Simulation summary

Task: estimate the DFT-r2SCAN result for cubic Li2ZnTi3O8 [P213, no. 198] (+1.6% equibiaxial strain in (001)) (remark: without LO-TO splitting).
Answer: highest optical phonon frequency at Γ 727 cm-1

Q: What does PET-OMat-S (machine-learned potential) give for monoclinic Nb2Ge3 [C2/m, no. 12] (remark: without LO-TO splitting)?
A: The highest optical phonon frequency at Γ is 268 cm-1.

Q: What does r2SCAN+D3(BJ) give for triclinic C8H12N4 [P-1, no. 2] (at a pressure of 0.5 GPa) (remark: without LO-TO splitting)?
A: The highest optical phonon frequency at Γ is 3165 cm-1.

Q: What does DFT-HSE06 give for monoclinic La4SnPTe2 [P2/m, no. 10] (remark: without LO-TO splitting)?
A: The highest optical phonon frequency at Γ is 218 cm-1.

Task: estimate the DFT (LDA) result for tetragonal MoSiC2 [P-4m2, no. 115] (at a pressure of 5 GPa) (remark: without LO-TO splitting).
Answer: highest optical phonon frequency at Γ 747 cm-1

Task: estimate the PET-OMat-S (machine-learned potential) result for tetragonal TaCo4Ga3 [I4/mmm, no. 139] (remark: without LO-TO splitting).
Answer: highest optical phonon frequency at Γ 246 cm-1

Task: estimate the MACE-MPA-0 (machine-learned potential) result for orthorhombic Co3B2 [Imma, no. 74] (remark: without LO-TO splitting).
Answer: highest optical phonon frequency at Γ 701 cm-1

Task: estimate the PET-OMat-S (machine-learned potential) result for MoCu5 [Cmmm] (remark: without LO-TO splitting).
Answer: highest optical phonon frequency at Γ 251 cm-1